Calculated properties

Q: What does r²SCAN+rVV10 give for a freestanding HfO2 membrane with (110) faces and 12 cation layers, derived from the monoclinic P21/c polymorph (without adsorbed species) (remark: not checked against measurements)?
A: The cation Bader charge averaged over cation layer 1 on both sides (layer 1 = outermost) is 2.58 e, the cation Bader charge averaged over cation layer 2 on both sides (layer 1 = outermost) is 2.63 e, the cation Bader charge averaged over cation layer 3 on both sides (layer 1 = outermost) is 2.65 e, the cation Bader charge averaged over cation layer 4 on both sides (layer 1 = outermost) is 2.65 e, the cation Bader charge averaged over cation layer 5 on both sides (layer 1 = outermost) is 2.65 e and the cation Bader charge averaged over cation layer 6 on both sides (layer 1 = outermost) is 2.65 e.